First-principles data

- SnPtS4 (P-3m1), +1% biaxial strain in the (0001) plane: PBE+D3(BJ) cell volume per atom 20.2 A^3/atom
- hcp Fe: DFT-LDA (remark: doubtful) DOS within ~0.2 eV of EF 1.246 states/eV per atom, average vF 3.670 10⁵ m/s
- rhombohedral Nb3TaCo12 (R-3m): DFT-LDA enthalpy of formation -0.29 eV atom⁻¹
- tetragonal Ta2Nb2CN3 (P4/mmm), at 2 GPa: PET-OMat-S (machine-learned potential) cell volume per atom 10.9 A^3/atom